Computed values

Crystal	Case	Functional	Result
monoclinic gallia	pair made of an aluminum-for-gallium substitution and a zinc-for-gallium substitution, charge 0, spin 1/2, on the Ga site with 4 O at a mean 1.84 Å and the Ga site with 6 O at a mean 2.00 Å, about C1 symmetry, nucleus: Ga with 4 O at 1.83 to 1.86 Å, 3.22 Å from the atom with the most spin	PBEsol on HSE06 geometries	quadrupole coupling eQVzz/h of ⁶⁹Ga 17.8 MHz; net spin on the atom (in its Voronoi cell) -0.001 electrons
wurtzite gallium mononitride	pair made of a scandium-for-gallium substitution and a nitrogen vacancy, charge +2, spin 1/2, about Cs symmetry, nucleus: Ga with 4 N at 1.92 to 2.00 Å, 6.04 Å from the atom with the most spin, mean of 2 alike	HSE06	quadrupole coupling eQVzz/h of ⁶⁹Ga 18.2 MHz; field-gradient asymmetry η 0.49; net spin on the atom (in its Voronoi cell) 0.003 electrons; net s spin on the atom (in its PAW sphere) 0.001 electrons; net p spin on the atom (in its PAW sphere) 0.002 electrons; net d spin on the atom (in its PAW sphere) 0.001 electrons